First-principles data

According to HSE06 ΔSCF on r²SCAN+rVV10 geometries, a surface O atom (bonded to Si, and to Sb of the adsorbate; 0.3 Å below the adsorbate-free surface's top heavy atom) beside the adsorbed product of the step O-Sb(NMe2)2* + H → O-Sb(NMe2)* + HNMe2 (earlier: Sb(NMe2)3 binds at O-H and loses NMe2 as HNMe2) on α-cristobalite SiO<sub>2</sub>(101) slab with single (Q3) silanols at a coverage of 4.9 nm⁻² (adsorbed at a surface density of 0.61 × 10¹⁴ per cm²) (remark: its lab check passed, but had no case like this; the product may have lower forms; less sure, as electrons probably drifted into a level that the hole pulls down) has an O 1s core ionization energy (relative to the vacuum level of the surface with no adsorbate, calibrated using one experimental peak) of 536.72 eV and a ΔE<sub>B</sub>(O 1s) relative to the substrate line of -1.23 eV.
According to HSE06 ΔSCF on r²SCAN+rVV10 geometries, a surface O atom (bonded to H and 3 Ta; 2.6 Å below the adsorbate-free surface's top heavy atom) beside the adsorbed product of the step O-H* + O-Ta(NtBu)(NEt2)2* → (O)2Ta(NtBu)(NEt2)* + HNEt2 (earlier: Ta(NtBu)(NEt2)3 binds at O-H and loses NEt2 as HNEt2) on amorphous Ta2O5 with 4.7 OH per nm² (coverage 0.79 per nm²) (remark: its lab check passed, but had no case like this; one small patch, and a learned potential made the glass; the surface is metastable, as it has a lower form; the product may have lower forms) has an O 1s core ionization energy (relative to the vacuum level of the surface with no adsorbate, calibrated using one experimental peak) of 536.70 eV and a ΔE<sub>B</sub>(O 1s) relative to the substrate line of 1.39 eV.
At the r²SCAN ΔSCF on r²SCAN+rVV10 geometries level, a surface O atom (bonded to Zn, and to Ga of the adsorbate; accepting an H bond from O; 0.6 Å above the adsorbate-free surface's top heavy atom) beside the adsorbed product of the step O-H* + Ga(NMe2)3 → O-Ga(NMe2)2* + HNMe2 on hydroxyl-terminated wurtzite ZnO(0001) with bridging OH at a surface density of 5.6 nm⁻² (adsorbed at a surface density of 0.92 × 10¹⁴ per cm²) (remark: its lab check passed, but had no case like this; the slab has an unscreened polarization field; the slab's own field lowers the top's lines by roughly 0.2 eV against the substrate's; the product may have lower forms) shows an O 1s core ionization energy (relative to the vacuum level of the surface with no adsorbate, calibrated using one experimental peak) of 531.99 eV, a ΔE<sub>B</sub>(O 1s) relative to the substrate line of -1.29 eV and an initial-state component of the O 1s binding energy shift with respect to the substrate line of -1.53 eV.
According to r²SCAN ΔSCF on r²SCAN+rVV10 geometries, a surface O atom (bonded to H and 2 La; 0.1 Å above the adsorbate-free surface's top heavy atom) beside the adsorbed product of the step O-Zr(NEtMe)3* + H2O → O-Zr(NEtMe)2(OH)* + HNEtMe (earlier: Zr(NEtMe)4 binds at O-H and loses NEtMe as HNEtMe) on hydroxylated hexagonal La2O3(0001), with 10.0 OH per nm² (coverage 0.83 per nm²) (remark: its lab check passed, but had no case like this; one of several forms of this termination; the surface is metastable, as it has a lower form; the product may have lower forms; a little less sure, as it converged slowly) has an O 1s core ionization energy (relative to the vacuum level of the surface with no adsorbate, calibrated using one experimental peak) of 534.40 eV.
According to PBEsol ΔSCF on r²SCAN+rVV10 geometries, an O atom (in C5HF6O2; bonded to C, and to Hf of the surface) of reacted hexafluoroacetylacetone (enol) (split into C5HF6O2 (on Hf and O) and H (on O)) on clean m-HfO<sub>2</sub>(001) (adsorbed at a surface density of 0.95 × 10¹⁴ per cm²) (remark: its lab check passed, but had no case like this; the surface is metastable, as it has a lower form; other products may be lower) has an O 1s core ionization energy (relative to the vacuum level of the surface with no adsorbate, calibrated using one experimental peak) of 537.09 eV and a ΔE<sub>B</sub>(O 1s) relative to the substrate line of 0.91 eV.
At the PBEsol ΔSCF on r²SCAN geometries level, an O atom (bonded to 4 Al at 1.84 to 2.08 Å; 2.5 Å from the defect's centre; 4.4 Å into the amorphous Al2O3 from the electrode's outer plane) at an O vacancy (3.7 Å into the amorphous Al2O3 from the electrode's outer plane) in a stack of Mo(110)/a-Al<sub>2</sub>O<sub>3</sub>/Mo(110) MIM structure with 6.2 added oxygen atoms per nm² (remark: atoms' shifts narrowly missed their lab check; one small model of the interface; the stack has a lower, rebuilt form; the oxide's binding energies are probably too high) shows a Fermi-level-referenced O 1s binding energy (calibrated with one measured line) of 533.12 eV.
At the PBEsol ΔSCF on r²SCAN+rVV10 geometries level, an O atom (in C4H10AlO; bonded to C and Al, and to Si of the surface) of reacted AlMe2(OiPr) (split into C4H10AlO (on Ge and Si) and CH3 (on Si)) on p(2×2) asymmetric-dimer phase of clean Si<sub>0.5</sub>Ge<sub>0.5</sub>(100) (adsorbed at a surface density of 0.82 × 10¹⁴ per cm²) (remark: its lab check passed, but had no case like this; one random arrangement of the alloy; other products may be lower) shows an O 1s core ionization energy (relative to the vacuum level of the surface with no adsorbate, calibrated using one experimental peak) of 538.02 eV.
According to HSE06 ΔSCF on r²SCAN+rVV10 geometries, an O atom (in C12H21O2Ti; bonded to C and Ti; accepting an H bond from O; one of 2 alike) of the adsorbed product of the step O-H* + Ti(C5Me5)(OMe)3 → O-Ti(C5Me5)(OMe)2* + MeOH on hydroxyl-covered anatase TiO<sub>2</sub>(001) with a terminal OH density of 4.7 × 10¹⁴ cm⁻² (adsorbed at a surface density of 0.78 × 10¹⁴ per cm²) (remark: its lab check passed, but had no case like this; the real surface's full reconstruction is left out; the product may have lower forms) has an O 1s core ionization energy (relative to the vacuum level of the surface with no adsorbate, calibrated using one experimental peak) of 536.37 eV and a ΔE<sub>B</sub>(O 1s) relative to the substrate line of 0.62 eV.
At the PBEsol ΔSCF on r²SCAN+rVV10 geometries level, an O atom (bonded to C, and to Al of the surface) of intact adsorbed acetic acid on bare alpha-Al<sub>2</sub>O<sub>3</sub> (1-102) (adsorbed at a surface density of 0.82 × 10¹⁴ per cm²) (remark: at best metastable, as a reacted form is lower) shows an O 1s core ionization energy (relative to the vacuum level of the surface with no adsorbate, calibrated using one experimental peak) of 537.14 eV and a ΔE<sub>B</sub>(O 1s) relative to the substrate line of 1.01 eV.
According to PBEsol ΔSCF on r²SCAN geometries, an O atom (bonded to 1 H at 0.97 Å, 1 Ti at 2.06 Å and 1 Ta at 2.13 Å; bonded to the added H; 2.0 Å into the amorphous Ta2O5 from the electrode's outer plane) at interstitial H (2.4 Å into the amorphous Ta2O5 from the electrode's outer plane) in a stack of amorphous Ta2O5 between TiN(001) electrodes with 5.2 more O per nm² (remark: atoms' shifts narrowly missed their lab check; one small model of the interface; the oxide's binding energies are probably too high) has a Fermi-level-referenced O 1s binding energy (calibrated with one measured line) of 531.57 eV.
At the PBEsol ΔSCF on r²SCAN+rVV10 geometries level, an O atom (in C5MoO5; bonded to C and Mo) of reacted Mo(CO)6 (split into C5MoO5 (on Pt) and CO (on Pt)) on bare Pt(111) (coverage 0.94 per nm²) (remark: its lab check passed, but had no case like this; other products may be lower) shows an O 1s core-level binding energy relative to E<sub>F</sub> (calibrated against one experimental peak) of 530.97 eV.
According to PBEsol ΔSCF on r²SCAN geometries, an added O atom (bonded to 1 Hf at 1.98 Å and 2 Mo at 2.00 to 2.06 Å; 1.5 Å outside the electrode's outer plane) at interstitial O (1.5 Å outside the electrode's outer plane) in a stack of metal-insulator-metal stack (monoclinic HfO<sub>2</sub>(010), Mo(110) electrodes, O excess of 5.6 atoms/nm²) (remark: atoms' shifts narrowly missed their lab check; one small model of the interface; the oxide's binding energies are probably too high) has a Fermi-level-referenced O 1s binding energy (calibrated with one measured line) of 530.43 eV.
According to PBEsol ΔSCF on r²SCAN+rVV10 geometries, a surface O atom (bonded to H and Ga, and to Mg of the adsorbate; 0.2 Å below the adsorbate-free surface's top heavy atom; one of 2 alike) beside the adsorbed product of the step O-H* + MgCp2 → O-Mg(C5H5)* + CpH on hydroxylated β-Ga2O3(010), with 5.8 terminal OH and 5.8 bridging OH per nm² (coverage 0.73 per nm²) (remark: its lab check passed, but had no case like this; the product may have lower forms) has an O 1s core ionization energy (relative to the vacuum level of the surface with no adsorbate, calibrated using one experimental peak) of 536.99 eV and a ΔE<sub>B</sub>(O 1s) relative to the substrate line of 1.22 eV.
At the r²SCAN ΔSCF on r²SCAN+rVV10 geometries level, a surface O atom (bonded to H and Si, and to Ta of the adsorbate; donating an H bond to O; 0.1 Å below the adsorbate-free surface's top heavy atom) beside intact adsorbed TaF5 on Si(100)-(2×1), with one OH and one H on each dimer, and every OH on the same side of the row (coverage 0.85 per nm²) (remark: its lab check passed, but had no case like this; the surface is metastable, as it has a lower form) shows an O 1s core ionization energy (relative to the vacuum level of the surface with no adsorbate, calibrated using one experimental peak) of 537.57 eV.
At the HSE06 ΔSCF on r²SCAN+rVV10 geometries level, a surface O atom (bonded to 2 H and Ga; donating 2 H bonds to O; level with the adsorbate-free surface's top heavy atom; one of 2 alike) beside reacted MoF6 (turned into F6MoO (with O from the slab, on Ga)) on GaN(0001), with OH on three in four of the top Ga atoms and H2O on the rest (coverage 0.95 per nm²) (remark: its lab check passed, but had no case like this; the slab has an unscreened polarization field; the surface is metastable, as it has a lower form; the slab's own field lowers the top's lines by roughly 0.2 eV against the substrate's; other products may be lower) shows an O 1s core ionization energy (relative to the vacuum level of the surface with no adsorbate, calibrated using one experimental peak) of 537.86 eV.
At the r²SCAN ΔSCF on r²SCAN+rVV10 geometries level, a surface O atom (bonded to H and Zr; accepting an H bond from O; 0.8 Å above the adsorbate-free surface's top heavy atom) beside intact adsorbed BuOH on hydroxylated monoclinic ZrO2(-111), with 4.5 bridging OH per nm² (coverage 0.75 per nm²) (remark: its lab check passed, but had no case like this; a bond of the surface opens) shows an O 1s core ionization energy (relative to the vacuum level of the surface with no adsorbate, calibrated using one experimental peak) of 535.87 eV, a ΔE<sub>B</sub>(O 1s) relative to the substrate line of 1.21 eV, an initial-state component of the O 1s binding energy shift with respect to the substrate line of -0.03 eV and an O 1s final-state shift vs. the substrate line of 1.24 eV.
At the HSE06 ΔSCF on r²SCAN+rVV10 geometries level, a surface O atom (bonded to Ge, and to Al of the adsorbate; level with the adsorbate-free surface's top heavy atom) beside the adsorbed product of the step O-H* + AlMe2(OiPr) → O-AlMe(OiPr)* + CH4 on Ge(100)-(2×1) with one OH and one H coadsorbed on each dimer in a non-alternating arrangement along the row (adsorbed at a surface density of 0.78 × 10¹⁴ per cm²) (remark: its lab check passed, but had no case like this; the product may have lower forms) shows an O 1s core ionization energy (relative to the vacuum level of the surface with no adsorbate, calibrated using one experimental peak) of 534.39 eV.
According to r²SCAN ΔSCF on r²SCAN+rVV10 geometries, an O atom (bonded to 6 Ti of the surface) of reacted Mo(CO)6 (split into C4MoO4 (on Ti), C (on Ti), O (on Ti) and CO (on Ti)) on pristine titanium (0001) substrate (adsorbed at a surface density of 0.84 × 10¹⁴ per cm²) (remark: its lab check passed, but had no case like this; other products may be lower) has an O 1s core-level binding energy relative to E<sub>F</sub> (calibrated against one experimental peak) of 531.83 eV.
At the LAK ΔSCF on r²SCAN geometries level, an O atom (bonded to 2 Ti at 2.14 to 2.33 Å and 3 Zr at 2.22 to 2.37 Å; 2.4 Å from the defect's centre; 1.5 Å outside the electrode's outer plane that the polarization points towards) at a Ti vacancy (in the electrode's outer plane that the polarization points towards) in a stack of orthorhombic-phase Hf<sub>0.5</sub>Zr<sub>0.5</sub>O<sub>2</sub> with TiN(111) top and bottom electrodes (remark: atoms' shifts narrowly missed their lab check; one small model of the interface; atoms move off their sites; the stack's own moments are left out; the oxide's binding energies are probably too high) shows a Fermi-level-referenced O 1s binding energy (calibrated with one measured line) of 531.25 eV.
At the PBEsol ΔSCF on r²SCAN+rVV10 geometries level, a surface O atom (bonded to H and In, and to Hf of the adsorbate; 0.2 Å above the adsorbate-free surface's top heavy atom) beside the adsorbed product of the step O-HfCl3* + H2O → O-HfCl2(OH)* + HCl (earlier: HfCl4 binds at O-H and loses Cl as HCl) on amorphous InGaZnO<sub>4</sub> with 6.9 OH groups/nm² (adsorbed at a surface density of 0.86 × 10¹⁴ per cm²) (remark: its lab check passed, but had no case like this; one small patch, and a learned potential made the glass; the surface is metastable, as it has a lower form; the product may have lower forms) shows an O 1s core ionization energy (relative to the vacuum level of the surface with no adsorbate, calibrated using one experimental peak) of 536.44 eV and a ΔE<sub>B</sub>(O 1s) relative to the substrate line of 1.80 eV.
At the HSE06 ΔSCF on r²SCAN+rVV10 geometries level, an O atom (bonded to C; one of 5 alike) of intact adsorbed Mo(CO)6 on Cu<sub>2</sub>O(111) (clean surface) (adsorbed at a surface density of 0.81 × 10¹⁴ per cm²) (remark: its lab check passed, but had no case like this; another termination may be more stable; the surface is metastable, as it has a lower form; partly dissociated, with a bond stretched by over 18%; includes a rearrangement of the slab; a bond of the surface opens; less sure, as electrons probably drifted into a level that the hole pulls down) shows an O 1s core ionization energy (relative to the vacuum level of the surface with no adsorbate, calibrated using one experimental peak) of 538.61 eV and a ΔE<sub>B</sub>(O 1s) relative to the substrate line of 2.94 eV.
At the PBEsol ΔSCF on r²SCAN+rVV10 geometries level, a surface O atom (bonded to H and Sn, and to Ti of the adsorbate; 0.1 Å above the adsorbate-free surface's top heavy atom) beside the adsorbed product of the step O-H* + TiCl4 → O-TiCl3* + HCl on hydroxylated rutile SnO2(110), with 4.7 terminal OH and 4.7 bridging OH per nm² (coverage 0.78 per nm²) (remark: its lab check passed, but had no case like this; the product may have lower forms) shows an O 1s core ionization energy (relative to the vacuum level of the surface with no adsorbate, calibrated using one experimental peak) of 536.77 eV and a ΔE<sub>B</sub>(O 1s) relative to the substrate line of 0.83 eV.